| Compound | Symmetry | System | Method | Remark | Result |
|---|---|---|---|---|---|
| monoclinic Co2 Sc3 Si4 | C2/m | (010)-oriented surface, 3.9 Å film | HSE06 | doubtful: it includes the strain energy of another functional's geometry | surface energy 1.88 J m-2 |
| monoclinic S1 Se2 | C2 | - | r2SCAN+D3(BJ) | - | a-axis length 7.348 Å; b-axis length 4.492 Å; c-axis lattice parameter 4.807 Å |
| WSn3S4Se4 | R3m | - | LDA+SOC | - | DOS near EF (about ±0.4 eV) 0.438 states/eV per atom |
| fluorite-type PtIn2 | - | (311)-oriented surface, 9.6 Å film | HSE06 | doubtful: it includes the strain energy of another functional's geometry | surface energy 1.21 J m-2 |